Computed values

[ωB97M-V//PBE0-D3(BJ)] gas-phase reaction Co(dmp)3 → Co(dmp)2 + dmp, dmp: 3-dimethylaminopropyl (remark: not checked against measurements; a ground state's spin is unsure): bond dissociation enthalpy at 298 K = 117.1 kJ/mol, Gibbs free energy of reaction at 298 K and 1 bar = 45 kJ/mol, Gibbs free energy of reaction at 500 K and 1 bar = -5 kJ/mol, Gibbs free energy of reaction at 700 K and 1 bar = -54 kJ/mol
[r2SCAN-D4//PBE0-D3(BJ)] the gas-phase reaction GeCl(OiPr)3 → Ge(OiPr)3 + Cl: bond dissociation enthalpy at 298 K = 400.7 kJ/mol
[CCSD(T)//PBE0-D3(BJ)] gas-phase reaction BMe2(NEtMe) → BMe(NEtMe) + Me (remark: not checked against measurements): bond dissociation enthalpy at 298 K = 422.7 kJ/mol
[CCSD(T)//PBE0-D3(BJ)] gas-phase reaction P(SiH3)Cl2 → PCl2 + SiH3: bond dissociation enthalpy at 298 K = 251.5 kJ/mol